Calculated properties

When WMo3SSe7 (space group No. 6) is calculated with PET-MAD-S 1.6 (machine-learned potential) (remark: doubtful: it includes the strain energy of another functional's geometry), the formation energy from the elements is -0.7 eV/atom.
We ran r²SCAN on Pt2NiAgCo8 (space group No. 10) (remark: doubtful: it includes the strain energy of another functional's geometry) and found that its formation energy from the elements is 0.0 eV/atom.